Calculated properties

Formula & Case & Method & Remark & Result \\
\hline
bare RuAl(110) & surface Ru atom (bonded to H, 6 Al and 4 Ru, and to Si of the adsorbate; 0.1 Å above the adsorbate-free surface's top heavy atom; one of 2 alike) beside reacted SiH3 (split into SiH (on Ru) and 2 × H (on Ru)), coverage 1.00 per nm² & r2SCAN+rVV10 & other products may be lower & bond length d(Ru-H) 1.76 Å; shortest Ru–Al bond length 2.58 Å; d$_{max}$(Ru–Al) 2.67 Å; shortest Ru–Ru bond length 2.95 Å; longest Ru–Ru bond length 3.04 Å; length of the Ru-Si bond to the adsorbed species 2.27 Å \\
Ru(0001)-(2×2) with 0.25 ML of O in hcp sites & surface Ru atom (bonded to H and 9 Ru, and to Ge of the adsorbate; 1.2 Å below the adsorbate-free surface's top heavy atom) beside reacted GeH4 (split into GeH3 (on Ru) and H (on Ru)), adsorbate coverage of 0.99 per nm² & r2SCAN+rVV10 & other products may be lower & bond length d(Ru-H) 1.71 Å; shortest Ru–Ru bond length 2.60 Å; longest Ru–Ru bond length 2.75 Å; length of the Ru-Ge bond to the adsorbed species 2.53 Å \\